When cubic GaN (temperature: 300) is calculated with r2SCAN, the lattice thermal conductivity along c at 300 K by the Boltzmann equation in r2SCAN is 224.07 W/(m K). In the lab, GaN (P63mc) shows a thermal conductivity of 2 W/(cm K), or 200 W/(m K) (single crystal, 1e+18 carriers per cm³, along c, 298 K, n-type, laser flash).
We ran r2SCAN on CsB₂PO₆ (Pna2₁) and found that its density is 3.22 g/cm³, its energy above competing phases is 2 meV/atom and its cohesive energy is 5.88 eV/atom.